First-principles data

When the (10-10) surface of Sr2Au3Ga6 (P-62m) (13.6 Å film) is calculated with r²SCAN, the average nearest-neighbor distance is 2.671 Å, the height difference between the highest and lowest nuclei in the film is 11.38 Å and the shortest interatomic distance is 2.495 Å.

We ran r²SCAN on the (11$\bar{2}$0) face of ZrAgAl (P$\bar{6}$m2, hexagonal) (t$_{film}$ = 6.7 Å) and found that its average nearest-neighbor distance is 2.745 Å, its height difference between the highest and lowest nuclei in the film is 4.702 Å and its shortest interatomic distance is 2.624 Å.

We ran r²SCAN on the (10$\bar{1}$0) face of PdPtGe (P6$_{3}$mc, hexagonal) (t$_{film}$ = 14.2 Å) and found that its average nearest-neighbor distance is 2.466 Å, its height difference between the highest and lowest nuclei in the film is 12.97 Å and its shortest interatomic distance is 2.346 Å.

When the (100) face of TiNi$_{2}$Al$_{5}$ (I4/mmm, tetragonal) (t$_{film}$ = 7.8 Å) is calculated with r²SCAN, the average nearest-neighbor distance is 2.465 Å, the height difference between the highest and lowest nuclei in the film is 6.051 Å and the shortest interatomic distance is 2.320 Å.

When the (100) face of Mn$_{2}$Ga$_{3}$ (P4/m, tetragonal) (t$_{film}$ = 9.0 Å) is calculated with r²SCAN, the average nearest-neighbor distance is 2.633 Å, the height difference between the highest and lowest nuclei in the film is 8.407 Å and the shortest interatomic distance is 2.586 Å.

We ran r²SCAN on the (010) face of IrSbP (P2$_{1}$/c, monoclinic) (t$_{film}$ = 6.2 Å) and found that its average nearest-neighbor distance is 2.376 Å, its height difference between the highest and lowest nuclei in the film is 4.773 Å and its shortest interatomic distance is 2.258 Å.

When the (010) face of Ca$_{3}$Ni$_{2}$Ga$_{3}$ (C2/m, monoclinic) (t$_{film}$ = 8.2 Å) is calculated with r²SCAN, the average nearest-neighbor distance is 2.615 Å, the height difference between the highest and lowest nuclei in the film is 8.202 Å and the shortest interatomic distance is 2.349 Å.

When the (110) face of LiTiFePt (F$\bar{4}$3m, cubic) (t$_{film}$ = 6.2 Å) is calculated with PBEsol, the average nearest-neighbor distance is 2.501 Å, the height difference between the highest and lowest nuclei in the film is 5.972 Å and the shortest interatomic distance is 2.432 Å.

When an isolated sheet of GeSSe (Pmm2, orthorhombic) (2 ML) is calculated with HSE06+D3, the average nearest-neighbor distance is 2.282 Å, the thickness excluding van der Waals radii is 8.957 Å and the average layer spacing d$_{avg}$ is 6.048 Å.

We ran r²SCAN on the (10$\bar{1}$1) face of MgNi$_{6}$Ge$_{6}$ (P6/mmm, hexagonal) (t$_{film}$ = 11.4 Å) and found that its average nearest-neighbor distance is 2.399 Å, its height difference between the highest and lowest nuclei in the film is 11.30 Å and its shortest interatomic distance is 2.318 Å.

We ran r²SCAN on the (010) face of YNiAl$_{3}$ (Pnma, orthorhombic) (t$_{film}$ = 8.0 Å) and found that its average nearest-neighbor distance is 2.509 Å, its height difference between the highest and lowest nuclei in the film is 6.186 Å and its shortest interatomic distance is 2.336 Å.

When the (100) surface of Hf2Zn2Ga (P4/mbm) (6.4 Å film) is calculated with r²SCAN, the average nearest-neighbor distance is 2.601 Å, the height difference between the highest and lowest nuclei in the film is 5.320 Å and the shortest interatomic distance is 2.485 Å.

When the (110) face of YHfCu$_{4}$ (P4/mmm, tetragonal) (t$_{film}$ = 9.4 Å) is calculated with r²SCAN, the average nearest-neighbor distance is 2.617 Å, the height difference between the highest and lowest nuclei in the film is 7.830 Å and the shortest interatomic distance is 2.492 Å.

We ran r²SCAN on the (110) face of Heusler NbNi$_{2}$Ga (t$_{film}$ = 8.4 Å) and found that its average nearest-neighbor distance is 2.473 Å, its height difference between the highest and lowest nuclei in the film is 6.460 Å and its shortest interatomic distance is 2.455 Å.

When the (010) face of Ag$_{2}$NiGaF$_{8}$ (Cmmm, orthorhombic) (t$_{film}$ = 3.7 Å) is calculated with r²SCAN, the average nearest-neighbor distance is 1.964 Å, the height difference between the highest and lowest nuclei in the film is 2.432 Å and the shortest interatomic distance is 1.894 Å.

When an isolated sheet of ZnSbI (Cmcm, orthorhombic) (1 layer thick) is calculated with HSE06+D3, the average nearest-neighbor distance is 2.649 Å, the thickness excluding van der Waals radii is 7.801 Å, the length of lattice vector a is 4.150 Å and the cell length b is 4.614 Å.

When the (001) face of Rh$_{5}$Ni$_{4}$ (I4/mmm, tetragonal) (t$_{film}$ = 3.6 Å) is calculated with PBEsol, the average nearest-neighbor distance is 2.438 Å, the height difference between the highest and lowest nuclei in the film is 1.708 Å and the shortest interatomic distance is 2.401 Å.

When the (100) face of Sr$_{4}$BiTe$_{2}$Br (I4/mmm, tetragonal) (t$_{film}$ = 13.2 Å) is calculated with HSE06, the average nearest-neighbor distance is 3.272 Å, the height difference between the highest and lowest nuclei in the film is 10.31 Å and the shortest interatomic distance is 3.211 Å.

We ran PBEsol on the (110) face of MnRu$_{2}$As (Fm$\bar{3}$m, cubic) (t$_{film}$ = 6.3 Å) and found that its average nearest-neighbor distance is 2.510 Å, its height difference between the highest and lowest nuclei in the film is 4.392 Å and its shortest interatomic distance is 2.430 Å.

We ran r²SCAN on the (110) face of Y$_{3}$RuAu$_{2}$ (P4/mmm, tetragonal) (t$_{film}$ = 9.8 Å) and found that its average nearest-neighbor distance is 2.914 Å, its height difference between the highest and lowest nuclei in the film is 7.593 Å and its shortest interatomic distance is 2.758 Å.

When the (11$\bar{2}$0) face of PtNi$_{2}$Si$_{3}$ (R3m, rhombohedral) (t$_{film}$ = 3.7 Å) is calculated with r²SCAN, the average nearest-neighbor distance is 2.280 Å and the shortest interatomic distance is 2.184 Å.

We ran r²SCAN on the (100) face of Pt$_{4}$Au (I4/m, tetragonal) (t$_{film}$ = 9.4 Å) and found that its average nearest-neighbor distance is 2.697 Å, its height difference between the highest and lowest nuclei in the film is 8.335 Å and its shortest interatomic distance is 2.656 Å.

We ran r²SCAN on the (110) face of Hf$_{2}$NbCN$_{2}$ (I4mm, tetragonal) (t$_{film}$ = 4.5 Å) and found that its average nearest-neighbor distance is 2.158 Å, its height difference between the highest and lowest nuclei in the film is 2.433 Å and its shortest interatomic distance is 2.081 Å.

We ran PBEsol on a (110)-oriented film of ScAuAg (thickness ≈ 7 Å, Cd substituted for the outermost Ag) and found that its average nearest-neighbor distance is 2.831 Å, its thickness excluding van der Waals radii is 5.354 Å and its distance from a substituted site to the nearest host atom in the film is 2.865 Å.